Computed values

crystal  space group  system  functional  remark  result  expt.
Ba2ZnV2O8  #14  -  DFT-HSE06  -  computed VBM–CBM gap 5.15 eV  -
Ho6HfTa5N12  #189  neutral missing nitrogen atom, N-rich  DFT-r2SCAN  -  energy of formation 4.01 eV  -
PbSi4Te4Se  R3m  -  vdW-DF-cx  -  magnetization M 0.00 μB/atom  -
monoclinic Co4Al13  C2/m  interstitial Br  DFT-r2SCAN  -  interstitial bromine binding energy -3.93 eV; change in cell volume induced by one extra bromine atom 22.9 Å³; total magnetic moment of the cell with one extra Br atom relative to the pristine cell 0.00 μB  -
Ag8Cd15Ga8GeS32  #1  -  r²SCANh  -  computed electronic band gap Eg with SOC included 1.71 eV; mass per unit volume 4.65 g/cm^3; decomposition energy (negative if stable) 17 meV per atom  -
BaPdZn  #194  (0001) surface  DFT-r2SCAN  -  work function Φ 1.94 eV  -
Ge4As2Te7  R-3m  -  r²SCAN+rVV10  -  mass per unit volume 6.30 g/cm^3; decomposition energy (negative if stable) 38 meV per atom; E_coh 3.08 eV/atom  density 6.3 g/cm³ (trigonal, X-ray density)
Li2MgIr  #215  (221) surface  DFT-r2SCAN  -  γ_surf 1.13 J m-2  -
Y3Ti5N8  R-3m  -  DFT-r2SCAN  -  mass per unit volume 5.73 g/cm^3; decomposition energy (negative if stable) 144 meV per atom; E_coh 6.44 eV/atom; total density of states (TDOS) at EF 0.35 per eV per atom  -
K2GeTe4  P21/c  -  DFT-HSE06  -  computed direct gap Eg^dir 1.89 eV; computed electronic band gap Eg with SOC included 1.71 eV  -
BiInO4  #65  -  DFT-HSE06  -  computed VBM–CBM gap 0.78 eV  -
Zr2MoIn  #123  -  DFT-r2SCAN  -  shear modulus μ 48 GPa; E-modulus 127 GPa  -
HgGa4As4S  #160  -  DFT-r2SCAN  -  magnetization M 0.00 μB/atom  -
Ag2TeS3  #9  -  r²SCAN+rVV10  -  mass per unit volume 5.39 g/cm^3; decomposition energy (negative if stable) -4 meV per atom; E_coh 3.08 eV/atom  -
HgSb2  #98  -  DFT-r2SCAN  -  mass per unit volume 7.54 g/cm^3; decomposition energy (negative if stable) 52 meV per atom; E_coh 1.80 eV/atom; total density of states (TDOS) at EF 0.20 per eV per atom  -
Al2Te3  #167  (0001) surface  band alignment in G0W0 (on r²SCAN's bands)  -  G0W0 ionization potential of the most stable surface 6.22 eV; depth of the G0W0 conduction band minimum below the vacuum level at the most stable surface 5.28 eV  -
wurtzite GaN  -  (10-10) surface  band alignment in G0W0 (on r²SCAN's bands)  -  E_CBM − E(H⁺/H₂) at pH 7 (G0W0, vacuum energy scale) 0.56 eV; hole driving force for water oxidation (G0W0, pH 7) 1.76 eV; limiting driving force for water splitting at pH 7 on the most stable surface (G0W0) 0.56 eV  -
HgCd4S5  #82  -  DFT-HSE06  -  computed VBM–CBM gap 1.77 eV  -
Sr3TaO6  #14  -  r²SCAN+rVV10  the magnetic order is undecided  magnetization M 0.10 μB/atom  -
Sb4Se3S3  Pmc21  interstitial Br  r²SCAN+rVV10, against HSE06's band edges  -  position of the defect's donor level below E_CBM 0.53 eV; acceptor ionization energy ΔEA from the valence band edge 0.96 eV; depth of the deepest CTL from the closest band edge 0.53 eV  -
Fe4Ni3  #2  -  DFT-r2SCAN  -  ΔEf -0.06 eV/atom  -
Ni3Bi2S2  #199  (100) surface, without spin polarization  r²SCAN+rVV10  -  γ_surf 0.83 J m-2  -
Ti4O  Pmmm  -  DFT-r2SCAN  -  shear modulus μ 96 GPa; E-modulus 237 GPa  -
BiP5  #36  (010) surface  r²SCAN+rVV10  -  γ_surf 0.19 J m-2  -
Nb4AlC2  #63  (130) surface  RPBE  -  Ead of H using RPBE -1.15 eV; DFT-RPBE OH adsorption energy -1.588 eV; difference in adsorption energy (H minus OH) calculated with the RPBE functional 0.44 eV  -
B19 WIr  #51  -  r²SCAN, quasi-harmonic to first order  -  mean linear thermal expansion coefficient at 300 K from r2SCAN 5.8 ×10⁻⁶ K⁻¹; mean αL (r²SCAN, 300–1000 K) 6.0 ×10⁻⁶ K⁻¹; average Grüneisen parameter at 300 K (r2SCAN) 2.27; αV BT (300 K, r²SCAN) 6.14 MPa/K  -
Ti7WCo16Ge8  #225  -  DFT-r2SCAN  -  mass per unit volume 8.62 g/cm^3; decomposition energy (negative if stable) 18 meV per atom; E_coh 5.04 eV/atom; total density of states (TDOS) at EF 0.15 per eV per atom  -
Sc5Te3  #193  -  r²SCAN+rVV10  -  elongation of the equilibrium crystal habit 1.07; flatness of the equilibrium crystal shape 1; Wulff area ratio A_{hkl}/A_total for the dominant form 41 %; weighted surface energy of the Wulff shape 0.87 J m-2; 5 nm particle formation energy -0.797 eV/atom; Wulff shape sphericity Ψ 0.94  -
AgAl3As2Te2  #115  -  DFT-HSE06  -  computed VBM–CBM gap 1.56 eV  -
Y18Cu6TiSi5S42  #146  -  r²SCANh  -  ΔEf -1.83 eV/atom  -
Dy2Rh2In  #71  -  DFT-r2SCAN  -  mass per unit volume 10.21 g/cm^3; decomposition energy (negative if stable) 20 meV per atom; total density of states (TDOS) at EF 0.55 per eV per atom  -
Y3AlN2  P63/mmc  -  r²SCAN+rVV10  -  magnetization M 0.00 μB/atom  -